Computed values

| Compound | Symmetry | System | Method | Remark | Result |
|---|---|---|---|---|---|
| Os2Al3-type Ru2Al3(110) + 7.7 O/nm² (random deposition, annealed) | - | ensemble average over 2 supercells, each 155 Å² in surface area | r2SCAN meta-GGA | - | d_Al-O (mean, added atom–substrate bonds) 1.79 angstrom; d_Ru-O (mean, added atom–substrate bonds) 2.17 angstrom |
| gas-phase dissociation GaMe(hfac) → Ga(hfac) + CH3 | - | hfac: hexafluoroacetylacetonato | r2SCAN-D4//ωB97X-D3(BJ) | not checked against measurements | bond dissociation energy (BDE) at 0 K 1.39 eV |
| a-InGaZnO4 model prepared by cooling at 270 K/ps | - | H atom (neighbours Ga at 1.60 Å (which has 3 O), In at 1.98 Å (4 O); nearest O at 2.51 and 2.56 Å) at an O vacancy holding one H (charge -1; as H on metal; the missing O was bonded to 2 In, 1 Ga and 1 Zn; nearest metals Zn at 1.8 Å, In at 1.8 Å, Ga at 1.9 Å, In at 2.7 Å and Ga at 3.3 Å) | r2SCAN meta-GGA | such values missed their lab check, which had only other elements; a learned potential made the glass; it may ionize in a larger cell; metals trap two of the electrons, and in HSE06 such forms are almost never as stable as charge +1; includes a lasting rearrangement of the glass | quadrupolar coupling C_Q(²H) 0.086 MHz; quadrupole asymmetry parameter η 0.13 |
| HfCp(NMe2)3 adsorbed on α-quartz SiO2(0001) with 9.7 geminal silanols per nm² | - | coverage 0.70 per nm², reacted: HfC11H25N3 (with H2 from the surface, on O) | ωB97M-V//r2SCAN+rVV10 | the same calculation in r2SCAN+rVV10 missed its lab check; other products may be lower | reactive adsorption energy relative to the gas-phase molecule (negative = exothermic) -2.26 eV |
| otherwise bare GaN(10-10) surface under −3.0% biaxial strain | - | reaction NH3(g) + CH3* → NH2* + CH4(g) (exchange with a surface group; the molecule's H atom bonds to the surface group's C atom, and the rest of the molecule stays on the surface) at a surface Ga atom, H on an adjacent N, 1.24 nm² surface cell | rev-vdW-DF2//r2SCAN+rVV10 | not checked against measurements | adsorption energy of the reactant before it reacts (negative values mean binding) -1.59 eV; ΔE_rxn from the separated reactants to the separated products -0.76 eV; reaction energy from separated reactants to adsorbed products, before desorption -0.96 eV; energy required to desorb the gaseous product 0.20 eV |
| dissociation of cyclo[C(CH3)(SiH)CHCHCHCH]* into cyclo[C(CH3)(Si)CHCHCHCH]* and H* on the Si-terminated PtSi(011) surface (axes b < a < c) | - | - | optB88-vdW//rev-vdW-DF2 | not checked against measurements | reaction energy relative to isolated adsorbed species, without coadsorbate interactions -0.24 eV |
| Cu adatom (single) on Cu(100), top layer Cu_3Mg in composition | - | - | r2SCAN+rVV10 | the added element's arrangement is assumed | adatom–Cu bond length (shortest) at the lowest-barrier diffusion transition state 2.22 angstrom; perpendicular height at the transition state for the most favourable hop, referenced to the clean surface's highest atom 1.58 angstrom; Bader charge in the transition state (TS) of the easiest hop -0.40 e; magnitude of the adatom's Hirshfeld spin moment at the transition state of the lowest-barrier hop 0.00 μ_B |
| Ir | Fm-3m, No. 225 | (501) surface, off-cut from (100), not reconstructed | RPBE on rescaled PBEsol geometries | not checked against measurements | specific surface energy 2.75 J/m2 |
| wz-AlN:Zn,Si with 16.7% Zn and 16.7% Si as percentages of all cation sites | - | (0001) film, -2% biaxial strain, one Al32Zn8Si8N48 SQS, single-domain | DFT-LDA | not checked against measurements | second-order elastic constant C11 414 GPa; second-order elastic constant C12 171 GPa; second-order elastic constant C13 118 GPa; second-order elastic constant C33 437 GPa; second-order elastic constant C44 98 GPa |
| C | Fd-3m, No. 227 | Be_C–O_C complex, Cs-symmetric defect, net charge -2 | r2SCAN meta-GGA | - | interatomic distance d_O–C from the defect O, averaged over 2 adjacent C atoms 1.429 angstrom; Be–O bond length at the defect 1.589 angstrom; net spin magnetic moment 0 μ_B |
| amorphous In-Ga-Zn oxide (In:Ga:Zn = 4:1:1) | - | In atom (bonded to 5 O and 1 H; to 5 O without the defect; 2.07 Å from the defect) at interstitial H (charge -1; as H on metal; nearest metals Zn at 1.7 Å, In at 2.1 Å, Ga at 2.2 Å, In at 3.2 Å and In at 3.7 Å) | r2SCAN meta-GGA | such values missed their lab check, which had only other elements; a learned potential made the glass; usually not the lowest form at this charge; includes a lasting rearrangement of the glass | ¹¹⁵In quadrupole coupling C_Q (eQV_zz/h) -430 MHz; quadrupole asymmetry parameter η 0.69 |
| formation of [CuF(H2O)5]⁺ from [Cu(H2O)6]²⁺ and F⁻ in water with loss of H2O | - | - | ωB97M-V/C-PCM//B3LYP-D4 with no outer waters | the same calculation in ωB97M-V/SMD missed its lab check | log₁₀ K_bind (25 °C) 18.5 |
| Si(111) with a monolayer of H (one on each outermost Si atom) | - | etch step (*Si)SiHCl2 + H2O(g) → *SiH + SiHCl2(OH)(g) (H2O breaking the last Si-Si back bond), 1.15 nm² surface cell | transition-state theory on RPBE//r2SCAN+rVV10 | r2SCAN+rVV10 missed its lab check on barriers | common logarithm of the rate in s⁻¹ per empty site for crossing the barrier from the gas at 1 Torr and 25 °C -22.6; common logarithm of the rate in s⁻¹ per empty site for crossing the barrier from the gas at 1 Torr and 250 °C -11.9; common logarithm of the rate in s⁻¹ per empty site for crossing the barrier from the gas at 1 Torr and 600 °C -6.1 |
| aqueous cleavage of the Si-O bond of Si(CH3)(OCH3)(CH2OC(O)(C(CH3)(=CH2)))-OCH3 by OH⁻ | - | associative attack at 1 molar etchant, with 3 more water molecules included explicitly | ωB97M-V/SMD//B3LYP-D4 | this method missed its lab check; the change with temperature is unreliable | overall free-energy barrier ΔG‡ (80 °C, largest climb from the reactants or any earlier minimum) 66.1 kJ/mol; common logarithm of the transition-state theory (TST) rate per bond per second in 1 molar etchant at 80 °C 3.1 |
| Ag at the bcc Mo Σ5 (210)[001] symmetric tilt GB | - | one solute per 0.89 nm² of boundary area | RPBE | the same calculation in r2SCAN missed its lab check | solute binding energy at the most stable site relative to a substitutional site in bulk Mo, negative if bound -1.14 eV |
| an isolated pair of neutral Ca and Pb atoms | - | lowest electronic state found, head-on collision, by centre-of-mass energy | scalar-relativistic PBE0 | not checked against measurements | r_min(E = 300 eV) 0.894 angstrom; r_min(E = 1000 eV) 0.646 angstrom; r_min(E = 3000 eV) 0.454 angstrom |
| Ru (0001), bare | - | reaction [C2F3O2]* + HfCl4 → Cl* + [C2F3O2]HfCl3* at a full inhibitor layer of CF3COOH (bound by CF3COOH → C2O2F3* + ½ H2; 6.3 per nm²), less one molecule per cell,, 1.57 nm² supercell | rev-vdW-DF2//r2SCAN+rVV10 | not checked against measurements; the top may be a constrained point on the way into the layer | saddle-point energy relative to the isolated reactants 0.96 eV |
| TiO2 (anatase) | - | (101) film biaxially strained by -1%, C2/m structure, indexed on the parent anatase cell, single domain, clamped at constant strain, 0 K | r2SCAN+rVV10 with PBEsol's Born charges and ε∞ | this method missed its lab check | secant permittivity along the film normal between ±1 MV/cm 58.3; out-of-plane induced polarization at 1 MV/cm 5.07 μC/cm2; stored energy density at an out-of-plane field of 1 MV/cm 2.52 J/cm³ |
| V_O near the interfaces of a Hf0.5Zr0.5O2/SiO2 bilayer on Si(001) | - | 0.1 Å into the amorphous SiO2 from interface 2, the first interface of SiO2 with Hf0.5Zr0.5O2, total charge 0, reaction: the O vacancy + H2 → 2 H on its cations | r2SCAN meta-GGA | one path at one site in one model; not checked against measurements | activation energy of the forward reaction 0.32 eV; reverse barrier 2.49 eV; energy of reaction (final minus initial state) -2.17 eV |
| N occupying the oxygen site in a-In2O3 | - | mean over 4 sites with 3 In around the replaced O | HSE06 hybrid DFT | a learned potential made the glass; not checked against measurements, and a related check on crystals missed; a single hole may be bound too weakly | correlation energy U including structural relaxation 0.48 eV |
| the gas-phase dissociative ionization e⁻ + ZnBrI → ZnI + Br⁺ + 2 e⁻ | - | - | r2SCAN-D4//ωB97X-D3(BJ) | not checked against measurements | thermochemical threshold E_th(0 K) 15.61 eV |
| CaAuBi | P6_3mc, No. 186 | relaxed using the r2SCAN functional | LAK + Boltzmann transport with a constant relaxation time | the same calculation in r2SCAN missed its lab check on Hall coefficients for a constant mean free path; without dispersion, so weakly bound layers or chains may lie too far apart; its Fermi surface is small, so slight doping could change this greatly; the mean Hall coefficient's sign depends on the scattering that is assumed; so anisotropic that a polycrystal's value can lie far from the mean | low-field ordinary Hall constant at 295 K for a field applied along the a direction (positive if hole-like) 30.8 ×10⁻¹⁰ m³/C; low-field ordinary Hall coefficient R_H at 295 K for B ∥ c -177 ×10⁻¹⁰ m³/C; directionally averaged low-field Hall coefficient R_0 at T = 295 K -38.5 ×10⁻¹⁰ m³/C |
| OH-containing amorphous SiO2 (OH/Si molar ratio 1/6, cell composition Si36O75H6) | - | one triplet O2 molecule, static structure, most stable location in one simulation box, center-to-nearest-atom distance in undisturbed glass: 3.07 Å, shortest contact: O···H 2.84 Å | r2SCAN+rVV10 | the glass is a bond-switching model; the search can miss sites where the gas takes an electron or reacts | ω_harm of the guest (highest mode, fixed host) 1630 1/cm; harmonic vibrational frequency of the guest's 2nd highest mode with the glass atoms frozen 100 1/cm; 3rd highest harmonic normal-mode frequency of the gas species with the glass network fixed 90 1/cm; 4th highest guest harmonic frequency in the frozen-host approximation 90 1/cm; 5th highest guest harmonic frequency in the frozen-host approximation 70 1/cm; 6th highest guest harmonic frequency in the frozen-host approximation 30 1/cm |
| Ni5Al3 | Cmmm, No. 65 | off-stoichiometric with 0.2 at% extra Al, axes chosen so that a < b | r2SCAN + transition-state theory with r2SCAN vibrations | this method missed its lab check on diffusion in compounds; a lower path may exist | activation energy for net-transport (non-tracer) diffusion of whole formula units along the c axis at 300 °C 3.08 eV; base-10 logarithm of the formula-unit diffusion coefficient for net, non-tracer transport parallel to c, in cm²/s, at 100 °C -41.7; base-10 logarithm of the formula-unit diffusion coefficient for net, non-tracer transport parallel to c, in cm²/s, at 300 °C -27.7; base-10 logarithm of the formula-unit diffusion coefficient for net, non-tracer transport parallel to c, in cm²/s, at 400 °C -23.7; pre-exponential factor of the net-transport (non-tracer) diffusion coefficient of whole formula units along the c axis 0.2 cm²/s; diffusional activation volume, net transport of stoichiometric formula units rather than tracer, c direction 0.79 atomic volumes |
| TiN(111) with a complete NH monolayer at the would-be N positions | - | Cl atom (in Cl3Hf; bonded to Hf; accepting an H bond from N; one of 3 alike) of the adsorbed product of the step N-H* + HfCl4 → N-HfCl3* + HCl, 1.08 nm⁻² coverage | RPBE ΔSCF on r2SCAN+rVV10 geometries | its lab check passed, but had no case like this; an idealized termination; the product may have lower forms | Cl 2p3/2 BE (vs. E_F, one-point calibration to experiment) 198.53 eV |
| AlSb | - | O_i, q = -2, no scattering by free electrons or holes | r2SCAN + T-matrix and Boltzmann transport | this method missed its lab check on dopants that give free carriers; the defect's scattering is probably a little low | lattice thermal conductivity at 300 K for a defect concentration of 1 × 10¹⁷ cm⁻³ 62.4 W/m·K; phononic thermal conductivity at 300 K with 1 × 10¹⁸ defects per cubic centimeter 59.1 W/m·K; lattice thermal conductivity κ_l (300 K, 1e19 defects/cm³) 42.6 W/m·K; κ_ph (T = 300 K, N_def = 1 × 10²⁰ cm⁻³) 18.3 W/m·K; lattice part of the thermal conductivity at 300 K with 1 × 10²¹ defects per cm³ 6.61 W/m·K |
| amorphous In-Ga-Zn-O (In:Ga:Zn = 1:3:2) | - | O atom (bonded to 2 Ga and 1 Zn; 3.86 Å from the defect) at interstitial H (charge +1; as a hydroxyl; nearest metals Ga at 2.4 Å, Zn at 2.5 Å, Ga at 2.9 Å, In at 3.0 Å and In at 3.0 Å) | r2SCAN meta-GGA | not checked against measurements; a learned potential made the glass; without the cell's charged background, about 0.2 eV higher per unit of positive charge; with the core hole its sign may differ | initial-state O 1s core-level shift (CLS) from the mean O binding energy in the defect-free film 0.51 eV; initial-state O 1s core-level binding energy shift relative to the same atom in the defect-free structure 0.24 eV |
| hydroxylated (-111) face of monoclinic-phase HfO2 bearing 2.3 terminal and 2.3 bridging OH groups per square nanometer | - | surface Hf atom (bonded to 6 O, and to O of the adsorbate; 1.5 Å below the adsorbate-free surface's top heavy atom) beside intact adsorbed Hf(MeCp)2Me(OMe), 0.76 nm⁻² coverage | r2SCAN+rVV10 | - | min. Hf-O bond distance 2.06 angstrom; longest Hf-O bond distance 2.24 angstrom; length of the Hf-O bond to the adsorbed species 2.14 angstrom |
| the gas-phase abstraction Ni(EtCp)2 + H → Ni(cyclo[C(CHCH3)CHCHCHCH])(EtCp) + H2 | - | - | r2SCAN-D4//ωB97X-D3(BJ) | the same calculation in ωB97M-V missed its lab check on transition metals' reaction enthalpies | reaction enthalpy ΔH_r (298 K) -111.4 kJ/mol |
| interstitial O near the interface of Si4O5N2 on Si(001) | - | 5.0 Å into the amorphous Si4O5N2 from interface 2, bonded to 1 N + 1 Si at charge 0, bonded to 2 Si at charge -2, Fermi level at the VBM of Si, against O2 molecules | HISS | one site in one model; its depth differs with its charge; not checked against measurements | E_form(q = -2) 1.52 eV |
| InP | - | P_i, charge +2, spin 1/2, about C3v symmetry, nucleus: P with 1 P at 2.34 Å and 4 In at 2.63 to 2.75 Å, 2.34 Å from the atom with the most spin, mean of 3 alike | DD-PBE0 on HSE06 geometries | this charge is never the stable one | net unpaired spin inside the atomic Voronoi polyhedron 0.080 electrons |
| amorphous In-Ga-Zn oxide (In:Ga:Zn = 3:1:2) | - | Zn atom (neighbours O at 1.87, 1.93 and 2.01 Å; nearest metal Zn at 3.00 Å; 2.25 Å from the defect) at an O vacancy (charge +1; the missing O was bonded to 1 In, 1 Ga and 2 Zn; nearest metals Ga at 2.0 Å, Zn at 2.1 Å, Zn at 2.3 Å, In at 2.6 Å and Ga at 3.3 Å) | r2SCAN meta-GGA | not checked against measurements; a learned potential made the glass; the isotropic part lacks core polarization; this form is never the stable one in HSE06 | a_iso(⁶⁷Zn) 27.5 MHz; smallest-magnitude ⁶⁷Zn A-tensor principal component 21.9 MHz; intermediate-magnitude ⁶⁷Zn A-tensor principal component 24.1 MHz; principal ⁶⁷Zn hyperfine coupling constant of largest magnitude 36.4 MHz |